Computed values

| formula | symmetry | method | result |
|---|---|---|---|
| Sr2V3O8 | C2/m | r²SCAN+U | G-modulus 45 GPa; Young's modulus 120 GPa |
| Ba4GaSn3 | Pmm2 | G0W0 from r²SCAN | inelastic lifetime τ of 2 eV electrons in the G0W0 approximation 4.3 fs; inelastic mean free path of electrons at 2 eV from one-shot GW 2.0 nm; inelastic mean free path of electrons at 5 eV from one-shot GW 0.7 nm; quasihole lifetime at 2 eV from one-shot GW 2.9 fs; G0W0 hole inelastic mean free path at 2 eV 1.0 nm |
| Cu2CdSiTe2Se2 | Fmm2 | r²SCAN+rVV10 | volume 25 A^3/atom |
| chalcopyrite magnesium silicon arsenide | I-42d | HSE06 | minimum vertical separation between the two lowest conduction bands near the CBM (HSE06, up to 5 eV) 0.73 eV |
| MgTe2O5 | Pbcn | DD-r²SCANH with spin-orbit coupling | offset of the lowest direct gap above the band gap computed with DD-r²SCANH 0.00 eV |
| MgFe2Mo2O8Cl2 | C2/m | r2SCAN | mass density 3.56 g/cm^3; energy relative to competing phases 26 meV per atom; E_coh 5.14 eV atom⁻¹ |
| Y2Ge2O7 | P43212 | an optimally tuned hybrid (PBE-based, with a spin-orbit correction) | calculated lowest direct band gap minus fundamental band gap from the optimally tuned hybrid 0.00 eV |
| LaGaTe2 | R-3m | r²SCANh | magnetization M 0.0 μB per atom |